Formula & Symmetry & Theory & Result \\
\hline
MnIr$_{2}$ & Cm & DFT (r2SCAN) & mean Bader basin volume (Mn) 10.0 Å³; mean Bader basin volume (Ir) 16.0 Å³ \\
Ca$_{2}$GaSi & Amm2 & DFT (r2SCAN) & mean Bader basin volume (Ca) 15.5 Å³; mean Bader basin volume (Ga) 33.1 Å³; mean Bader basin volume (Si) 35.7 Å³ \\
Rb$_{2}$Be$_{2}$Si$_{6}$O$_{15}$ & Cmc2$_{1}$ & DFT (r2SCAN) & mean Bader basin volume (Rb) 25.0 Å³; mean Bader basin volume (Be) 1.4 Å³; mean Bader basin volume (Si) 2.8 Å³; mean Bader basin volume (O) 17.3 Å³ \\
C$_{14}$H$_{8}$O$_{3}$ & P2$_{1}$2$_{1}$2 & r2SCAN+rVV10 & mean Bader basin volume (C) 9.7 Å³; mean Bader basin volume (H) 5.9 Å³; mean Bader basin volume (O) 16.6 Å³ \\
ScV$_{2}$O$_{6}$ & Cm & r2SCAN+U & mean Bader basin volume (Sc) 8.9 Å³; mean Bader basin volume (V) 7.5 Å³; mean Bader basin volume (O) 15.6 Å³ \\
BaAg$_{2}$S$_{2}$ & I4$_{1}$/amd & r2SCAN+rVV10 & mean Bader basin volume (Ag) 24.6 Å³; mean Bader basin volume (Ba) 26.0 Å³; mean Bader basin volume (S) 27.7 Å³ \\
zinc chloride & P2$_{1}$/c & r2SCAN+rVV10 & mean Bader basin volume (Zn) 12.3 Å³; mean Bader basin volume (Cl) 29.7 Å³ \\
Sc$_{2}$NbCu & P4/mmm & DFT (r2SCAN) & mean Bader basin volume (Sc) 12.1 Å³; mean Bader basin volume (Nb) 28.6 Å³; mean Bader basin volume (Cu) 21.9 Å³ \\
BaCa$_{3}$Pt & Pmn2$_{1}$ & r2SCAN+rVV10 & mean Bader basin volume (Ba) 40.8 Å³; mean Bader basin volume (Ca) 31.8 Å³; mean Bader basin volume (Pt) 61.0 Å³ \\
Pt$_{2}$GaSe$_{3}$ & P$\bar{3}$m1 & r2SCAN+rVV10 & mean Bader basin volume (Pt) 19.5 Å³; mean Bader basin volume (Ga) 16.6 Å³; mean Bader basin volume (Se) 21.3 Å³ \\
TaFe4Ru & F-43m & DFT (r2SCAN) & mean Bader basin volume (Ta) 14.2 Å³; mean Bader basin volume (Fe) 11.6 Å³; mean Bader basin volume (Ru) 17.5 Å³ \\
FrCeS$_{2}$ & R$\bar{3}$m & r2SCAN+rVV10 & mean Bader basin volume (Fr) 40.7 Å³; mean Bader basin volume (Ce) 20.9 Å³; mean Bader basin volume (S) 33.8 Å³ \\
Pt$_{2}$IrS$_{6}$ & C2/m & r2SCAN+rVV10 & mean Bader basin volume (Pt) 15.7 Å³; mean Bader basin volume (Ir) 15.4 Å³; mean Bader basin volume (S) 20.9 Å³ \\
Cs2NaYbCl6 & Fm-3m & r2SCAN+rVV10 & mean Bader basin volume (Cs) 37.9 Å³; mean Bader basin volume (Na) 8.6 Å³; mean Bader basin volume (Yb) 13.4 Å³; mean Bader basin volume (Cl) 32.9 Å³ \\
PdPt$_{3}$As & Cmcm & DFT (r2SCAN) & mean Bader basin volume (Pd) 15.4 Å³; mean Bader basin volume (Pt) 17.6 Å³; mean Bader basin volume (As) 12.6 Å³ \\
La$_{3}$Ni$_{4}$Zn$_{4}$ & Immm & DFT (r2SCAN) & mean Bader basin volume (La) 21.5 Å³; mean Bader basin volume (Ni) 17.9 Å³; mean Bader basin volume (Zn) 16.4 Å³ \\
Ti$_{6}$Nb$_{3}$Zn & P2$_{1}$/m & DFT (r2SCAN) & mean Bader basin volume (Ti) 13.5 Å³; mean Bader basin volume (Nb) 23.5 Å³; mean Bader basin volume (Zn) 21.0 Å³ \\
SrHf(AsO$_{4}$)$_{2}$ & C2/m & DFT (r2SCAN) & mean Bader basin volume (Sr) 18.2 Å³; mean Bader basin volume (Hf) 9.9 Å³; mean Bader basin volume (As) 7.8 Å³; mean Bader basin volume (O) 16.5 Å³ \\
Ba$_{2}$MgAu$_{3}$Sb$_{4}$ & P$\bar{4}$m2 & r2SCAN+rVV10 & mean Bader basin volume (Ba) 27.5 Å³; mean Bader basin volume (Mg) 7.5 Å³; mean Bader basin volume (Au) 27.1 Å³; mean Bader basin volume (Sb) 31.3 Å³ \\
K3Mo4O13F·3H2O & P-1 & DFT (r2SCAN) & mean Bader basin volume (K) 19.8 Å³; mean Bader basin volume (Mo) 9.2 Å³; mean Bader basin volume (O) 16.5 Å³; mean Bader basin volume (H) 2.2 Å³; mean Bader basin volume (F) 16.0 Å³ \\
Zr$_{2}$RhAl & Amm2 & DFT (r2SCAN) & mean Bader basin volume (Zr) 15.9 Å³; mean Bader basin volume (Rh) 25.5 Å³; mean Bader basin volume (Al) 18.5 Å³ \\
SrCaMg$_{6}$ & Amm2 & DFT (r2SCAN) & mean Bader basin volume (Sr) 22.8 Å³; mean Bader basin volume (Ca) 17.7 Å³; mean Bader basin volume (Mg) 31.2 Å³ \\
Mg$_{4}$Te$_{3}$S & Pmn2$_{1}$ & r2SCAN+rVV10 & mean Bader basin volume (Mg) 7.3 Å³; mean Bader basin volume (Te) 57.0 Å³; mean Bader basin volume (S) 42.3 Å³ \\
Fr$_{2}$LiCmI$_{6}$ & Fm$\bar{3}$m & r2SCAN+rVV10 & mean Bader basin volume (Fr) 46.9 Å³; mean Bader basin volume (Li) 4.1 Å³; mean Bader basin volume (Cm) 21.0 Å³; mean Bader basin volume (I) 51.8 Å³ \\
Pb$_{5}$S$_{2}$Br$_{6}$ & C2/m & r2SCAN+rVV10 & mean Bader basin volume (Pb) 25.8 Å³; mean Bader basin volume (S) 26.1 Å³; mean Bader basin volume (Br) 37.1 Å³ \\
MnRh$_{2}$Pt$_{3}$ & C2/c & DFT (r2SCAN) & mean Bader basin volume (Mn) 9.8 Å³; mean Bader basin volume (Rh) 13.9 Å³; mean Bader basin volume (Pt) 16.6 Å³ \\
VMnNi2 & P4/mmm & DFT (r2SCAN) & mean Bader basin volume (V) 9.9 Å³; mean Bader basin volume (Mn) 11.3 Å³; mean Bader basin volume (Ni) 12.8 Å³ \\
Ag$_{3}$Ga$_{2}$Al$_{6}$ & R$\bar{3}$m & DFT (r2SCAN) & mean Bader basin volume (Ag) 19.8 Å³; mean Bader basin volume (Ga) 19.2 Å³; mean Bader basin volume (Al) 13.8 Å³ \\
BaNi$_{2}$Ga & P6$_{3}$/mmc & DFT (r2SCAN) & mean Bader basin volume (Ba) 29.0 Å³; mean Bader basin volume (Ni) 17.3 Å³; mean Bader basin volume (Ga) 19.6 Å³ \\
KBaCuBr$_{4}$ & P2$_{1}$/m & r2SCAN+rVV10 & mean Bader basin volume (K) 22.2 Å³; mean Bader basin volume (Ba) 27.0 Å³; mean Bader basin volume (Cu) 15.2 Å³; mean Bader basin volume (Br) 38.2 Å³ \\
Mg$_{2}$Ir$_{2}$AgZn$_{5}$ & P4/mbm & DFT (r2SCAN) & mean Bader basin volume (Mg) 6.2 Å³; mean Bader basin volume (Ir) 26.2 Å³; mean Bader basin volume (Ag) 19.8 Å³; mean Bader basin volume (Zn) 15.3 Å³ \\
KCa2(HPO4)(H2PO4)3·2H2O & P1 & DFT (r2SCAN) & mean Bader basin volume (K) 20.8 Å³; mean Bader basin volume (Ca) 11.7 Å³; mean Bader basin volume (H) 1.5 Å³; mean Bader basin volume (P) 2.9 Å³; mean Bader basin volume (O) 16.9 Å³ \\